First-principles data

When orthorhombic intermetallic HoFe₆Ga₆ (space group Immm, no. 71) is calculated with r²SCAN, the density ρ is 8.30 g/cm^3, the ΔE vs. competing phases is -14 meV atom⁻¹ and the density of states at the Fermi energy is 0.40 per eV per atom.
When CaMgO2 (space group R-3m) is calculated with r2SCAN+U, the density ρ is 3.48 g/cm^3 and the ΔE vs. competing phases is 93 meV atom⁻¹.
We ran HSE06, on the structure from r2SCAN+U on ZnFe2Sb2O8(OH)2 (space group P21/c) and found that its high-frequency dielectric constant (HSE06) is 3.87.
When ZnAlPS (space group R3m) is calculated with r2SCAN+rVV10, the computed band gap E_g is 2.49 eV.